crystal  space group  theory  elastic constant C44 [GPa]  Poisson's ratio (Hill average)
HfPdAgAl  F-43m  HSE06  56.71  0.402